Calculated properties

r2SCAN+rVV10 run on NbCrSe5 [#11] finished: shear modulus = 24.7 GPa, elastic modulus = 62.0 GPa, transverse contraction ratio = 0.25, volumetric mass density = 5.92 g/cm³, bulk modulus (K) = 38.9 GPa, universal anisotropy index (5G_V/GR + KV/KR − 6) = 1.3
r2SCAN+rVV10 run on C9H7N3OS [#2] finished: shear modulus = 6.4 GPa, elastic modulus = 16.5 GPa, transverse contraction ratio = 0.29, volumetric mass density = 1.59 g/cm³, bulk modulus (K) = 11.5 GPa, universal anisotropy index (5G_V/GR + KV/KR − 6) = 6.1
r2SCAN+rVV10 run on 6H-PbI2 [#156] finished: shear modulus = 6.9 GPa, elastic modulus = 17.8 GPa, transverse contraction ratio = 0.29, volumetric mass density = 6.02 g/cm³, bulk modulus (K) = 14.2 GPa, universal anisotropy index (5G_V/GR + KV/KR − 6) = 0.18 [experiment: PbI2 (CdI2 type, P-3m1): shear modulus 6.59 GPa (298 K, Hill average from single-crystal constants, Brillouin scattering), Poisson's ratio 0.313 (298 K, Hill average from single-crystal constants, Brillouin scattering); PbI2 (P-3m1): density 6.2 g/cm³ (300 K), bulk modulus 15.3 GPa]
r²SCAN run on AgSc6Te2 [#189] finished: shear modulus = 42.7 GPa, elastic modulus = 108 GPa, transverse contraction ratio = 0.26, volumetric mass density = 5.15 g/cm³, bulk modulus (K) = 74.3 GPa, universal anisotropy index (5G_V/GR + KV/KR − 6) = 0.21
r2SCAN+rVV10 run on Ba2GeO2Te2 [#11] finished: shear modulus = 22.9 GPa, elastic modulus = 57.7 GPa, transverse contraction ratio = 0.26, volumetric mass density = 5.80 g/cm³, bulk modulus (K) = 40.2 GPa, universal anisotropy index (5G_V/GR + KV/KR − 6) = 0.34
r²SCAN run on YbIn [Pm-3m] finished: shear modulus = 24.3 GPa, elastic modulus = 62.1 GPa, transverse contraction ratio = 0.28, volumetric mass density = 8.91 g/cm³, bulk modulus (K) = 47.2 GPa, universal anisotropy index (5G_V/GR + KV/KR − 6) = 4.2
r2SCAN+U run on NiPt(BO3)2 [R-3] finished: shear modulus = 96.6 GPa, elastic modulus = 248 GPa, transverse contraction ratio = 0.28, volumetric mass density = 6.79 g/cm³, bulk modulus (K) = 181 GPa, universal anisotropy index (5G_V/GR + KV/KR − 6) = 1.0
r²SCAN run on Ga4In3Zn2 [#12] finished: shear modulus = 7.3 GPa, elastic modulus = 21.0 GPa, transverse contraction ratio = 0.43, volumetric mass density = 6.75 g/cm³, bulk modulus (K) = 50.4 GPa, universal anisotropy index (5G_V/GR + KV/KR − 6) = 7.4